DFT results

| Formula | Space group | Case | lab value | Functional | Calculated band gap [eV] |
|---|---|---|---|---|---|
| SrIr2B2 | Fddd | - | - | DFT-HSE06 | 0.00 |
| NiCN2 | R-3m | -4.5% biaxial strain in the (0001) plane | - | GW (G₀W₀@r2SCAN) | 2.51 |
| NaNbS2 | P6_3/mmc | - | - | HSE06@PBE | 0.99 |
| Si6GeC5 | P31m | - | - | B1WC | 2.36 |
| NaHgSbSe4 | I-4 | constrained to the NaHgSbS4 lattice | - | HSE12s | 2.06 |
| CsRbThGeS4 | P2/m | - | - | DFT-PBEsol | 1.56 |
| MgAg2GeSe4 | I-42m | - | - | r2SCANh | 1.21 |
| GaAl3PSb3 | Cm | - | - | DFT-r2SCAN | 0.82 |
| GaAl2As3 | Pmn2_1 | - | - | rVV10 | 1.22 |
| Si2Ge3C | Imm2 | at 20 GPa | - | MS-B86bl | 0.00 |
| ordered ZnSe0.5Te0.5 | R3m | +3% biaxial strain in (0001), no Poisson relaxation | unstrained ZnSe0.5Te0.5 (alloy, F-43m): band gap = 2.3 eV | GLLB-SC | 1.05 |
| FrCsAgGaF6 | F-43m | - | - | DFT (LDA) | 2.44 |
| CdSn2Se2Te | P3m1 | +3% biaxial strain in the (0001) plane | - | r2SCAN-L | 0.28 |
| LaNi2As2 | I4/mmm | (001) plane strained biaxially by +1.5% | - | WC | 0.00 |
| CdHgZn2Se4 | P-42m | under +4.5% shear between [110] and [001] | - | DFT-PBEsol | 0.26 |
| ordered Sn0.5Ge0.5 | Imm2 | under +3.38% shear between [010] and [100] | - | DFT-r2SCAN | 0.00 |
| K2GaF5 | P4/mmm | - | - | DFT-HSE06 | 7.92 |
| Ag3SiF7 | Cm | - | - | DD-r2SCANH+SOC | 4.92 |
| NbRuIrCo | Pmmm | (001) plane strained biaxially by -0.8% | - | DFT-HSE06 | 0.00 |
| SiIn | Cm | constrained to the SiSn lattice | - | r2SCAN-L | 0.00 |
| KNaBa2Br6 | R3 | - | - | GW (G₀W₀@r2SCAN) | 7.13 |
| NaTaN2 | R-3m | - | - | HSE06@PBE | 2.33 |
| KRbMgZn2Se4 | Cm | - | - | r2SCAN+D4 | 2.51 |
| SrZnGa2O5 | C2 | - | - | DFT-HSE06 | 3.43 |